Calculated properties

Au4In4TeSe7 [Pm] by DFT (LDA) (remark: doubtful: it includes the strain energy of another functional's geometry) → mixing enthalpy with respect to I-42m AuInTe2 and I-42m AuInSe2 3.045 meV/atom